Simulation summary

| formula | space group | system | functional | result |
|---|---|---|---|---|
| MgPbO₂ | - | two-dimensional crystal, biaxial strain ε_∥ = -3% | PBE+D3 | elastic strain energy 20.48 meV/atom; mean in-plane stress (σ_xx + σ_yy)/2 (negative in compression) -2.945 N/m |
| orthorhombic HfSi₂O₆ | C222 | +3.6% shear deformation between [100] and [010] | PBE | calculated VBM–CBM gap 5.10 eV |
| tetragonal WCo₃PtNi₃ | P4̄m2 | - | MACE-MPA-0 (machine-learned potential) | G_VRH 111.7 GPa; Hill-averaged Young's modulus 286.1 GPa; stiffness matrix element C11 321.7 GPa; stiffness matrix element C12 171.6 GPa; stiffness matrix element C13 163.6 GPa; stiffness matrix element C33 317.7 GPa |
| TiVO3 | R3c | at 5 GPa | PBEsol | net spin moment 0.26 Bohr magnetons per atom |
| orthorhombic NbP | Pnma | +3.6% (100) biaxial strain, out-of-plane dimension fixed | WC | near-Fermi-level density of states (DOS, window half-width ≈ 0.2 eV) 0.442 states/eV per atom |
| CdHgS2 | R3m | - | PET-OMAD-S (machine-learned potential) | min. optical phonon freq. at Γ (imag. as negative) 30.22 cm⁻¹ |
| monoclinic Mg₂ZnO₃ | C2/m | C2/m site ordering, fraction of unlike pairs = 50% | MACE-MPA-0 (machine-learned potential) | heat of formation -2.37 eV per atom |
| ScGaN2 | P3m1 | - | r2SCAN | heat of formation -1.19 eV per atom |